DFT (PBE) predicts that TiNbSi4 [F222] has a density of states within about 0.4 eV of the Fermi level of 0.278 states/eV per atom.
r2SCAN meta-GGA gives TaMoSTe3 [P3m1] (remark: doubtful) a density of states within about 0.4 eV of the Fermi level of 0.455 states/eV per atom.
DFT-LDA predicts that a P atom occupying a Ge lattice site in Si2CGe [Pmc21] (25% P substitution) has a density of states within about 0.4 eV of the Fermi level of 0.179 states/eV per atom.
r2SCAN meta-GGA gives a neutral vacancy on the Nb sublattice in Ta2NbC3 [P-6m2] (36-site supercell) a density of states within about 0.4 eV of the Fermi level of 0.296 states/eV per atom.
DFT-LDA gives WTaGeSi3 [P4mm] a density of states within about 0.4 eV of the Fermi level of 0.241 states/eV per atom.
r2SCAN meta-GGA gives Zr2CN [P4/mmm] a density of states within about 0.4 eV of the Fermi level of 0.228 states/eV per atom.
r2SCAN meta-GGA predicts that MgZnCd3In3 [P1] has a density of states within about 0.4 eV of the Fermi level of 0.335 states/eV per atom.
r²SCAN+rVV10 predicts that a Br atom occupying a S lattice site (next to 3 Zr) in ZrPtS2Se2 [P3m1] (1 out of 8) has a density of states within about 0.4 eV of the Fermi level of 0.203 states/eV per atom.
rSCAN gives a Hf atom occupying a Zr lattice site (site 2 of 2) in Zr3MoN4 [P-6m2] (1 out of 12) a density of states within about 0.4 eV of the Fermi level of 0.499 states/eV per atom.
vdW-DF2 predicts that GeSi3C6 [Cm] has a density of states within about 0.4 eV of the Fermi level of 0.166 states/eV per atom.
DFT (PBEsol) gives a Nb atom occupying a W lattice site in a sheet of WTe2 (12.5% Nb substitution) a density of states within about 0.4 eV of the Fermi level of 0.257 states/eV per atom.
DFT (PBEsol) predicts that substitutional Co in Au (6.25% Co substitution) has a density of states within about 0.4 eV of the Fermi level of 0.493 states/eV per atom, a spin polarisation near the Fermi level of -40.65 %, a net spin moment of the cell of 1.827 μB and a largest spin moment on one atom of 1.807 μB.
TPSS gives CSi5 [P-6m2] a density of states within about 0.4 eV of the Fermi level of 0.115 states/eV per atom.
DFT-LDA predicts that WCrB8 [C2/m] has a density of states within about 0.4 eV of the Fermi level of 0.135 states/eV per atom.
vdW-DF-cx gives a Ge atom occupying a Si lattice site (5-fold site) in LaIrSi3 [I4mm] (1 out of 15) a density of states within about 0.4 eV of the Fermi level of 0.317 states/eV per atom.
DFT (PBEsol) gives a Ga atom occupying an Al lattice site (site 1 of 2) in Hf3Zr3Al2N2 [Amm2] (25% Ga substitution) a density of states within about 0.4 eV of the Fermi level of 0.540 states/eV per atom.
DFT (PBE) gives neutral C at an interstitial site in Al (36-site supercell) a density of states within about 0.4 eV of the Fermi level of 0.405 states/eV per atom.
DFT (PBE) gives CoRh2Ir [Pmm2] a density of states within about 0.4 eV of the Fermi level of 1.318 states/eV per atom, a spin polarisation near the Fermi level of -2.82 %, a largest spin moment on one atom of 1.941 μB and an energy of mixing from Co3Ir and Rh3Ir in the Pmm2 structure of -1.611 meV/atom.
optB88-vdW predicts that a neutral Ni-on-Si antisite in orthorhombic Ni2Si (24-site supercell) has a density of states within about 0.4 eV of the Fermi level of 0.563 states/eV per atom.
DFT (PBE) gives Ti2NbAl5 [Pmm2] (-3% biaxial strain in the (100) plane, {100} in the parent tetragonal cell) a density of states within about 0.4 eV of the Fermi level of 0.544 states/eV per atom.
r2SCAN meta-GGA gives a neutral vacancy on the Ti sublattice in TiNbRu4Al2 [R-3m] (32-site supercell) (remark: doubtful) a density of states within about 0.4 eV of the Fermi level of 0.556 states/eV per atom.
r2SCAN meta-GGA predicts that W4MoN5 [P-6m2] has a density of states within about 0.4 eV of the Fermi level of 0.533 states/eV per atom.
DFT (PBE) predicts that a neutral vacancy on the Sb sublattice (site 2 of 2) in AgAlSb4O12 [P2/m] (36-site supercell) (remark: doubtful) has a density of states within about 0.4 eV of the Fermi level of 0.479 states/eV per atom.
DFT (PBE) gives a neutral Nb-on-Ta antisite in TaNbN2 [P-6m2] (48-site supercell) a density of states within about 0.4 eV of the Fermi level of 0.189 states/eV per atom.